CdHg3S2Te2 (R3m), neutral Cd vacancy, 32-atom cell, from the pure elements by SG4 (remark: doubtful) -> ΔEf 1.47 eV
Ag2BaSSiTe3 (P1), neutral vacancy on the Ag sublattice (VAg) (site 2 of 2), pure-element reservoirs, 32-atom supercell by DFT-r2SCAN (remark: doubtful: it includes the strain energy of another functional's geometry) -> ΔEf 0.23 eV